hcp Au by optB88-vdW (remark: doubtful) => density of states within about 0.2 eV of the Fermi energy 0.298 states/eV per atom, structural energy difference ΔE relative to the fcc phase 7.97 meV per atom
Si3C2Sn (space group P3m1), at 4 GPa by DFT-LDA => density of states within about 0.2 eV of the Fermi energy 0.293 states/eV per atom
Bi$_{2}$PbSn (space group R3m) by PBE+D3(BJ)+SOC (remark: doubtful: the k-mesh, or the interpolation on it, may be too coarse) => density of states within about 0.2 eV of the Fermi energy 0.563 states/eV per atom, Fermi velocity averaged over the Fermi surface 7.773 10⁵ m/s
MoPdTe$_{4}$ (space group P2/m) by optB88-vdW => density of states within about 0.2 eV of the Fermi energy 0.779 states/eV per atom
Hg2AsBr (space group R3m) by PW91 => density of states within about 0.2 eV of the Fermi energy 0.106 states/eV per atom
PtSn$_{4}$ (space group Ccce), [001] axis strained uniaxially by -1.5% by DFT (PBE) => density of states within about 0.2 eV of the Fermi energy 0.350 states/eV per atom
GeSiSn (space group Imma) by DFT (PBE) (remark: doubtful) => density of states within about 0.2 eV of the Fermi energy 0.063 states/eV per atom
C$_{3}$Si$_{5}$ (space group Cm) by MS2 => density of states within about 0.2 eV of the Fermi energy 0.093 states/eV per atom
Ti6BSi2 (space group P-62m) by DFT (PBEsol) => density of states within about 0.2 eV of the Fermi energy 0.660 states/eV per atom
C$_{2}$HfN$_{3}$Nb$_{4}$ (space group R3m) by DFT (PBE) => density of states within about 0.2 eV of the Fermi energy 0.395 states/eV per atom
Cu$_{6}$Pt (space group R$\bar{3}$m) by r2SCAN+rVV10 => density of states within about 0.2 eV of the Fermi energy 0.314 states/eV per atom
Ba$_{2}$FeO$_{6}$Ta (space group P4/mmm) by r2SCAN meta-GGA (remark: not the ground state) => density of states within about 0.2 eV of the Fermi energy 0.152 states/eV per atom, spin polarization near the Fermi level -70.88 %, largest on-site spin moment 3.988 μ_B
LaPt$_{2}$Zn (space group P4/mmm) by DFT-LDA => density of states within about 0.2 eV of the Fermi energy 0.434 states/eV per atom, Fermi velocity averaged over the Fermi surface 6.078 10⁵ m/s
C$_{2}$N$_{3}$Ti$_{5}$ (space group R$\bar{3}$m), with the lattice vectors of Zr$_{5}$C$_{2}$N$_{3}$ by r2SCAN meta-GGA => density of states within about 0.2 eV of the Fermi energy 0.454 states/eV per atom
LiCu2 (space group P6/mmm) by r2SCAN meta-GGA => density of states within about 0.2 eV of the Fermi energy 0.266 states/eV per atom, Fermi velocity averaged over the Fermi surface 10.39 10⁵ m/s
Bi$_{2}$FeO$_{6}$Ru (space group R3), biaxially strained by +1.6% in the (0001) plane, cell otherwise fixed by DFT (PBE) => density of states within about 0.2 eV of the Fermi energy 0.756 states/eV per atom, spin polarization near the Fermi level 27.96 %, largest on-site spin moment 3.687 μ_B, ΔE vs. the undeformed cell 6.152 meV per atom, mean in-plane stress σ$_{∥}$ (positive = tensile) 4.769 GPa
AlW (space group Cmmm) by DFT-LDA => density of states within about 0.2 eV of the Fermi energy 0.462 states/eV per atom, Fermi velocity averaged over the Fermi surface 7.361 10⁵ m/s
delta-NTi by optB88-vdW => density of states within about 0.2 eV of the Fermi energy 0.432 states/eV per atom, Fermi velocity averaged over the Fermi surface 6.887 10⁵ m/s
Al$_{2}$Cu (space group C2/m), (001) in-plane biaxial strain of -0.5% by DFT (PBE) => density of states within about 0.2 eV of the Fermi energy 0.292 states/eV per atom
rock-salt NdS, (001) in-plane biaxial strain of +2% by DFT (PBE) => density of states within about 0.2 eV of the Fermi energy 1.702 states/eV per atom, Fermi velocity averaged over the Fermi surface 1.409 10⁵ m/s, spin polarization near the Fermi level 83.42 %, largest on-site spin moment 3.244 μ_B, ΔE vs. the undeformed cell 6.912 meV per atom, mean in-plane stress σ$_{∥}$ (positive = tensile) 2.539 GPa
BiCa$_{2}$NbO$_{6}$ (space group P4/mmm) by DFT (PBE) (remark: doubtful) => density of states within about 0.2 eV of the Fermi energy 0.146 states/eV per atom
InNbV$_{2}$ (space group Ama2), biaxially strained by +1.5% in the (001) plane, cell otherwise fixed by DFT (PBE) => density of states within about 0.2 eV of the Fermi energy 1.375 states/eV per atom, ΔE vs. the undeformed cell 7.441 meV per atom, mean in-plane stress σ$_{∥}$ (positive = tensile) 4.667 GPa
ordered W$_{0.5}$Mo$_{0.5}$S$_{3}$ (space group P4mm) by DFT-LDA => density of states within about 0.2 eV of the Fermi energy 0.276 states/eV per atom
Ge$_{3}$IrLa (space group I4mm), (001) in-plane biaxial strain of -1% by DFT (PBEsol) => density of states within about 0.2 eV of the Fermi energy 0.293 states/eV per atom, ΔE vs. the undeformed cell 2.525 meV per atom, mean in-plane stress σ$_{∥}$ (positive = tensile) -2.023 GPa